Formula & Case & Functional & Remark & Result \\
\hline
pristine ruthenium (0001) substrate & I atom (bonded to 3 Ru of the surface; one of 4 alike) of reacted SiI4 (split into Si (on Ru) and 4 × I (on Ru)), coverage 0.99 per nm² & RPBE ΔSCF on r2SCAN+rVV10 geometries & its lab check passed, but had no case like this; other products may be lower & I 3d5/2 core-level binding energy relative to E$_F$ (calibrated against one experimental peak) 619.94 eV \\
hydroxylated ($\bar{1}$11) face of monoclinic-phase HfO$_2$ bearing 2.3 terminal and 2.3 bridging OH groups per square nanometer & I atom (bonded to C, and to Hf of the surface) of intact adsorbed EtI, coverage 0.76 per nm² & HSE06 ΔSCF on r2SCAN+rVV10 geometries & its lab check passed, but had no case like this & I 3d5/2 binding energy (referenced to the vacuum level of the adsorbate-free surface, calibrated to one measured line) 626.03 eV \\